First-principles data

Task: estimate the DFT-PBE result for MgTaO3 (Pm-3m).
Answer: bulk modulus 195 GPa

Q: What does DFT-PBEsol give for S1 Te3 Zn4 (Pmm2)?
A: The bulk modulus is 55 GPa.

Q: What does DFT (LDA) give for In1 Li3 (Fm-3m) (with the lattice vectors of Li3Cd)?
A: The bulk modulus is 37 GPa.

Q: What does PBE+D3(BJ) give for CdI2-type MgI2 (P-3m1)?
A: The bulk modulus is 18 GPa.